Simulation summary

MoOI2 on (110)-oriented tetragonal MoSi2 with a mixed Mo/Si terminating layer / detailed balance with unit sticking on r2SCAN+rVV10//rev-vdW-DF2 (remark: the same calculation in rev-vdW-DF2 missed its lab check on binding energies) / log10(k_des/s⁻¹) at 200 °C -35.8 / log10(k_des/s⁻¹) at 300 °C -26.2 / log10(k_des/s⁻¹) at 400 °C -19.4
SiBr3I adsorbed on the (131) surface of C54-phase TiSi2 with mixed Si/Ti termination (lattice parameters a < b < c) / detailed balance with unit sticking on RPBE//rev-vdW-DF2 (remark: the same calculation in rev-vdW-DF2 missed its lab check on binding energies; an adsorbate has partly split; some starts fell apart, so it may be short-lived) / log10(k_des/s⁻¹) at 200 °C 6.5 / log10(k_des/s⁻¹) at 300 °C 8.2 / log10(k_des/s⁻¹) at 400 °C 9.4
CHCCHCCF2 on Al/Cu-terminated θ-CuAl2(101) / detailed balance with unit sticking on r2SCAN+rVV10//rev-vdW-DF2 (remark: the same calculation in rev-vdW-DF2 missed its lab check on binding energies) / log10(k_des/s⁻¹) at 200 °C -15.6 / log10(k_des/s⁻¹) at 300 °C -9.4 / log10(k_des/s⁻¹) at 400 °C -5.0
AlH2[MeC(NMe)2] on RuAl(110) with Al/Ru termination, Me-amd: N,N'-dimethylacetamidinate / detailed balance with unit sticking on optB88-vdW//rev-vdW-DF2 (remark: the same calculation in rev-vdW-DF2 missed its lab check on binding energies) / log10(k_des/s⁻¹) at 200 °C -22.8 / log10(k_des/s⁻¹) at 300 °C -15.9 / log10(k_des/s⁻¹) at 400 °C -11.0
CH3C(CH2)NH2 adsorbed on Al/Cu-terminated η2-CuAl(001) (axes b < c < a) / detailed balance with unit sticking on r2SCAN+rVV10//rev-vdW-DF2 (remark: the same calculation in rev-vdW-DF2 missed its lab check on binding energies) / log10(k_des/s⁻¹) at 200 °C -2.5 / log10(k_des/s⁻¹) at 300 °C 1.2 / log10(k_des/s⁻¹) at 400 °C 3.8
Al(MeC(NMe)2)Cl2 adsorbed on Al-terminated NiAl(100), Me-amd: N,N'-dimethylacetamidinate / detailed balance with unit sticking on rev-vdW-DF2 (remark: this method missed its lab check on binding energies) / log10(k_des/s⁻¹) at 200 °C -15.3 / log10(k_des/s⁻¹) at 300 °C -8.8 / log10(k_des/s⁻¹) at 400 °C -4.3
adsorbed C2H4 on Al-terminated Ni2Al3(10-11) / detailed balance with unit sticking on rev-vdW-DF2 (remark: this method missed its lab check on binding energies) / log10(k_des/s⁻¹) at 200 °C -0.6 / log10(k_des/s⁻¹) at 300 °C 2.4 / log10(k_des/s⁻¹) at 400 °C 4.4
SiH3Cl on the Sc/Si-terminated ScSi(010) surface (c < a < b setting) / detailed balance with unit sticking on rev-vdW-DF2 (remark: this method missed its lab check on binding energies; some starts fell apart, so it may be short-lived) / log10(k_des/s⁻¹) at 200 °C 2.7 / log10(k_des/s⁻¹) at 300 °C 5.1 / log10(k_des/s⁻¹) at 400 °C 6.7
Ru(Me-amd)2(CO)2 adsorbed on Ru(0001), Me-amd: N,N'-dimethylacetamidinate / detailed balance with unit sticking on r2SCAN+rVV10//rev-vdW-DF2 (remark: the same calculation in rev-vdW-DF2 missed its lab check on binding energies) / log10(k_des/s⁻¹) at 200 °C -33.9 / log10(k_des/s⁻¹) at 300 °C -23.7 / log10(k_des/s⁻¹) at 400 °C -16.5
cyclo[CH2CH2CH2CHCH] on the Al-terminated D0₂₃-ZrAl3 (110) facet / detailed balance with unit sticking on rev-vdW-DF2 (remark: this method missed its lab check on binding energies) / log10(k_des/s⁻¹) at 200 °C 7.6 / log10(k_des/s⁻¹) at 300 °C 9.3 / log10(k_des/s⁻¹) at 400 °C 10.5
single-atom F adsorbate on the Pt(111) facet / detailed balance with unit sticking on rev-vdW-DF2 (remark: this method missed its lab check on binding energies) / log10(k_des/s⁻¹) at 200 °C -18.6 / log10(k_des/s⁻¹) at 300 °C -12.9 / log10(k_des/s⁻¹) at 400 °C -8.9
Al(Me-amd)I2 on Al3Sc(111) terminated by both Al and Sc, Me-amd: N,N'-dimethylacetamidinate / detailed balance with unit sticking on r2SCAN+rVV10//rev-vdW-DF2 (remark: the same calculation in rev-vdW-DF2 missed its lab check on binding energies; an adsorbate has partly split; some starts fell apart, so it may be short-lived) / log10(k_des/s⁻¹) at 200 °C -2.2 / log10(k_des/s⁻¹) at 300 °C 1.5
adsorbed CH2CF2 on Ir(100) / detailed balance with unit sticking on rev-vdW-DF2 (remark: this method missed its lab check on binding energies) / log10(k_des/s⁻¹) at 200 °C 0.0 / log10(k_des/s⁻¹) at 300 °C 3.0 / log10(k_des/s⁻¹) at 400 °C 5.0
SiCl2F2 adsorbed on Co/Si-terminated CoSi2(110) / detailed balance with unit sticking on optB88-vdW//rev-vdW-DF2 (remark: the same calculation in rev-vdW-DF2 missed its lab check on binding energies) / log10(k_des/s⁻¹) at 200 °C 11.9 / log10(k_des/s⁻¹) at 300 °C 12.6 / log10(k_des/s⁻¹) at 400 °C 13.0
surface-bound Al(CH3CH(CH2)CH3)2(Me-amd) on IrAl(110) terminated by both aluminum and iridium atoms, Me-amd: N,N'-dimethylacetamidinate / detailed balance with unit sticking on optB88-vdW//rev-vdW-DF2 (remark: the same calculation in rev-vdW-DF2 missed its lab check on binding energies) / log10(k_des/s⁻¹) at 300 °C 0.8
adsorbed BCl3 on Rh(100) / detailed balance with unit sticking on rev-vdW-DF2 (remark: this method missed its lab check on binding energies) / log10(k_des/s⁻¹) at 200 °C -0.3 / log10(k_des/s⁻¹) at 300 °C 2.6 / log10(k_des/s⁻¹) at 400 °C 4.5
SiH3N(C(CH3)(NCH(CH3)2))(CH(CH3)2) adsorbed on Ni/Si-terminated NiSi(010) (axes b < a < c) / detailed balance with unit sticking on rev-vdW-DF2 (remark: this method missed its lab check on binding energies; a lower, chelated state may have been missed) / log10(k_des/s⁻¹) at 200 °C -3.4 / log10(k_des/s⁻¹) at 300 °C 0.9 / log10(k_des/s⁻¹) at 400 °C 3.8
adsorbed SiCl2I2 on Si-terminated Mo5Si3(110) / detailed balance with unit sticking on optB88-vdW//rev-vdW-DF2 (remark: the same calculation in rev-vdW-DF2 missed its lab check on binding energies) / log10(k_des/s⁻¹) at 200 °C 8.8 / log10(k_des/s⁻¹) at 300 °C 10.1 / log10(k_des/s⁻¹) at 400 °C 11.0
CO(ads) on HfSi(210) (Si-term., b < c < a) / detailed balance with unit sticking on r2SCAN+rVV10//rev-vdW-DF2 (remark: the same calculation in rev-vdW-DF2 missed its lab check on binding energies) / log10(k_des/s⁻¹) at 200 °C 0.9 / log10(k_des/s⁻¹) at 300 °C 3.6 / log10(k_des/s⁻¹) at 400 °C 5.4
HI on the mixed silicon/titanium-terminated Ti5Si3 (0001) surface / detailed balance with unit sticking on optB88-vdW//rev-vdW-DF2 (remark: the same calculation in rev-vdW-DF2 missed its lab check on binding energies; the program warned about an electronic state; some starts fell apart, so it may be short-lived) / log10(k_des/s⁻¹) at 200 °C 6.5 / log10(k_des/s⁻¹) at 300 °C 8.0 / log10(k_des/s⁻¹) at 400 °C 9.0